Task: estimate the vdW-DF-cx result for a 2D sheet of 2H-molybdenum ditelluride (P63/mmc) (1 monolayer).
Answer: cleavage energy 0.40 J m-2

Task: estimate the RPBE result for a neutral O vacancy in NiO (R-3m) (28-atom cell, O-rich) (remark: doubtful: it includes the strain energy of another functional's geometry).
Answer: formation enthalpy 1.86 eV

Task: estimate the PBEsol result for a neutral hafnium-site vacancy (V_Hf) in ordered Hf0.5Ti0.5C (R-3m) (supercell of 28 atoms).
Answer: mean outward relaxation of the nearest neighbours around the defect 0.066 angstrom and largest host-atom relaxation distance 0.068 angstrom

Q: What does LDA give for the (110) surface plane of HfGeTe4 (Cmc21) (film thickness 11.5 Å)?
A: The ionization energy is 4.97 eV.

Q: What does optB86b-vdW give for a 2D sheet of 1T-hafnium disulfide (P-3m1) (3 ML)?
A: The theoretical bandgap energy is 1.07 eV.
In the lab, bulk HfS2 (P-3m1) shows a band gap of 2.0 eV (indirect).

Q: What does PBEsol give for ordered Ga0.75Al0.25N (Pm)?
A: The lattice parameter a is 5.144 angstrom, the b-axis length is 3.166 angstrom, the c-axis length is 5.480 angstrom, the crystallographic density D_x is 5.436 g/cm3, the average nearest-neighbor distance is 1.919 angstrom and the angle between the a and c axes of the conventional cell is 90.04 deg.

Task: estimate the PBEsol result for the (10-10) surface plane of hexagonal close-packed ruthenium (film thickness 14.1 Å).
Answer: work function Φ 4.65 eV
In experiments on it, the work function is 4.6 eV (single crystal, (10-10) face, recommended from several methods).

Task: estimate the LDA result for a neutral gold-site vacancy (V_Au) in AuBiTe4 (P2/m) (supercell of 24 atoms).
Answer: density of states N(E) averaged over approximately E_F ± 0.4 eV 0.372 states/eV per atom

Q: What does r2SCAN+D3(BJ) give for a sheet of InTeI (P21/c) (1 layer)?
A: The direction-averaged hole mass m_h (harmonic mean) is 1.445 m₀.

Q: What does PBEsol give for the (010) surface plane of aluminum tantalate (Pbcn) (film thickness 11.3 Å)?
A: The electron affinity (EA) is 3.71 eV.

Task: estimate the r²SCAN result for the (110) surface plane of ordered Sc0.6In0.4N (I4/mmm) (film thickness 6.9 Å).
Answer: ionization energy 4.21 eV

Task: estimate the PBEsol result for a (100)-oriented film of AlSnN2Br (~7 Å thick, indexed on the ordered crystal's axes, outermost Br replaced by I).
Answer: work function Φ 5.11 eV

Task: estimate the PBEsol result for the (101) surface of Zr2Au (I4/mmm) (15.7 Å film).
Answer: average nearest-neighbor distance 2.925 angstrom, film thickness (nucleus to nucleus) 14.24 angstrom and minimum interatomic distance 2.860 angstrom

Q: What does r²SCAN give for scandium tantalate (I41/a)?
A: The lattice parameter a is 5.008 angstrom, the c-axis length is 10.48 angstrom, the crystallographic density D_x is 7.324 g/cm3, the average nearest-neighbor distance is 1.942 angstrom and the mean nearest-neighbour (NN) distance of tantalum for a coordination number of 4 is 1.897 angstrom.

Task: estimate the PBEsol result for a neutral gallium antisite on the aluminum site (Ga_Al) in Sc2GaAlO6 (R3) (supercell of 40 atoms).
Answer: mean outward relaxation of the nearest neighbours around the defect 0.055 angstrom and largest host-atom relaxation distance 0.063 angstrom

Q: What does PBE give for Mg2Pr (I41/amd)?
A: The net magnetization is 0.82 Bohr magnetons per atom.

Q: What does LDA give for Ni2AlSb (Pmn21)?
A: The theoretical bandgap energy is 0.00 eV.

Task: estimate the PBEsol result for the (110) surface plane of tantalum carbide (F-43m) (film thickness 8.5 Å).
Answer: surface energy 2.46 J m-2
When TaC (phase not stated) is measured, the mean surface energy is 1.29 J/m² (1373 K).

Q: What does PBE+D3(BJ) give for BiSbS2I2 (Pmc21)?
A: The E_f is -0.60 eV/atom.

Q: What does HSE06@PBE give for the (11-20) surface plane of CuPt-ordered GaP0.5As0.5 (film thickness 8.0 Å)?
A: The ionization energy is 5.52 eV.

Task: estimate the SCC-DFTB (tight binding) result for a neutral Si interstitial in R8 Si (R-3) (32-atom cell, from the pure elements).
Answer: formation enthalpy 4.07 eV

Task: estimate the TPSS result for Ge substituting for N in a sheet of BN (1 in 16).
Answer: electron affinity (EA) 4.47 eV

Task: estimate the PBE result for the (110) surface plane of orthorhombic chromium vanadate (film thickness 13.8 Å).
Answer: largest local spin magnetic moment μ_spin 2.652 Bohr magnetons

Q: What does r²SCAN give for the (10-10) surface plane of Cd3In (R-3m) (film thickness 4.8 Å)?
A: The density of states N(E) averaged over approximately E_F ± 0.2 eV is 0.376 states/eV per atom.